Computed values

| compound | system | theory | remark | distance from the Mg atom to its nearest neighbour, O (charge +2) [Å] | displacement of the Mg atom from the lattice site (charge +2) [Å] | distance from the Mg atom to its nearest neighbour, O (charge 0) [Å] | displacement of the Mg atom from the lattice site (charge 0) [Å] | distance from the Mg atom to its nearest neighbour, O (charge -2) [Å] | displacement of the Mg atom from the lattice site (charge -2) [Å] |
|---|---|---|---|---|---|---|---|---|---|
| polar orthorhombic zirconia | point defect Mg_Zr | HSE06 | this charge state isn't settled | 1.96 | 0.31 | 1.99 | 0.31 | 2.07 | 0.11 |